BEEF-vdW predicts that Sr2La2CoRh in Amm2, orthorhombic (1/1 superlattice) has a density of states within about 0.4 eV of the Fermi level of 1.072 states/eV per atom.
r2SCAN+rVV10 gives Pd2AuZn in P4/mmm a density of states within about 0.4 eV of the Fermi level of 0.482 states/eV per atom.
r²SCAN gives KFeO3 in Pm-3m, cubic a density of states within about 0.4 eV of the Fermi level of 0.362 states/eV per atom, a spin polarisation near the Fermi level of -55.85 % and a largest spin moment on one atom of 3.060 μB.
LAK predicts that ordered Hf0.5Zr0.5Ni2Si2 in Cmmm, orthorhombic (1/1 superlattice) has a density of states within about 0.4 eV of the Fermi level of 0.555 states/eV per atom.
GFN1-xTB (tight binding) gives SiGe3C in Imm2, orthorhombic a density of states within about 0.4 eV of the Fermi level of 0.051 states/eV per atom.
PBEsol gives ordered HfTa0.5Nb0.5Cr4 in P-4m2, tetragonal (2/2 superlattice) a density of states within about 0.4 eV of the Fermi level of 0.748 states/eV per atom.
r²SCAN gives Ti5V in P-62m (remark: doubtful: a missing or small moment may come from starting with too little spin, or none) a density of states within about 0.4 eV of the Fermi level of 1.347 states/eV per atom.
r²SCAN gives NbIn in R-3m a density of states within about 0.4 eV of the Fermi level of 0.670 states/eV per atom.
r²SCAN predicts that Ta4WRu3 in P4/mmm, tetragonal has a density of states within about 0.4 eV of the Fermi level of 0.833 states/eV per atom.
PBEsol predicts that Ta3Ti3WIr5 in Cmm2, orthorhombic (1/1 superlattice) has a density of states within about 0.4 eV of the Fermi level of 0.672 states/eV per atom.
LAK predicts that Ta4Al3Si3 in P2/m (1 + 1 superlattice) has a density of states within about 0.4 eV of the Fermi level of 0.414 states/eV per atom.
r²SCAN predicts that Sc2Co3Ir3B4 in P6/mmm, hexagonal (2/2 superlattice) has a density of states within about 0.4 eV of the Fermi level of 0.449 states/eV per atom.
r2SCAN+D3(BJ) gives Al2SbAs in P-6m2 (1 + 1 superlattice) a density of states within about 0.4 eV of the Fermi level of 0.315 states/eV per atom.
rev-vdW-DF2 predicts that NbSeS in P-3m1, trigonal (4/4 superlattice) has a density of states within about 0.4 eV of the Fermi level of 0.535 states/eV per atom.
r²SCAN predicts that SrNiPtGe in P2/m, monoclinic (1/1 superlattice) has a density of states within about 0.4 eV of the Fermi level of 0.483 states/eV per atom.
PBEsol+D3(BJ)-ATM gives SrCuGaN in P4/nmm a density of states within about 0.4 eV of the Fermi level of 0.307 states/eV per atom.